DFT results

Compound & Symmetry & Theory & Result \\
\hline
YNi4Pt & Cmmm & r2SCAN & electrons per atom (filled shells, Y 4d) 2.2; band centre from the Fermi level (filled shells, Y 4d) -3.00 eV; electrons per atom (filled shells, Ni 3d) 8.8; band centre from the Fermi level (filled shells, Ni 3d) -1.94 eV; electrons per atom (filled shells, Pt 5d) 9.0; band centre from the Fermi level (filled shells, Pt 5d) -3.78 eV \\
Mn$_{5}$Co$_{3}$ intermetallic & Cmmm, #65 & r2SCAN & permittivity at 633 nm (ε1) 0.62; permittivity at 633 nm (ε2) 23 \\
Se$_{2}$SnTe$_{3}$Y$_{6}$ & C2/m, #12 & r2SCAN+rVV10 & states at the Fermi level 0.41 per eV per atom \\
alpha-CuNaO$_{4}$P & - & r2SCAN+U & electrons per atom (filled shells, Cu 3d) 9.2; band centre from the valence band top (filled shells, Cu 3d) -3.23 eV; electrons per atom (filled shells, P 3p) 1.1; band centre from the valence band top (filled shells, P 3p) -5.19 eV; electrons per atom (filled shells, O 2p) 5.1; band centre from the valence band top (filled shells, O 2p) -3.00 eV \\